When Zr₂TiNbO [P4/mmm, no. 123] is calculated with r2SCAN, the unscreened Drude plasma energy is 4.64 eV, the lowest principal unscreened plasma frequency is 4.48 eV, the energy of the lowest plasmon mode is 8.82 eV, the plasmonic figure of merit −ε′/ε″ at 633 nm is 0.11, the solar absorptance of an opaque sample is 38 % and the daylight transmittance of a 10 nm film is 21 %. We ran r2SCAN on Sc₄InC₂Sb [P6̄m2, no. 187] and found that its unscreened Drude plasma energy is 4.26 eV, its lowest principal unscreened plasma frequency is 0.42 eV, its energy of the lowest plasmon mode is 13.78 eV, its plasmonic figure of merit −ε′/ε″ at 633 nm is 0.14, its solar absorptance of an opaque sample is 46 % and its daylight transmittance of a 10 nm film is 38 %.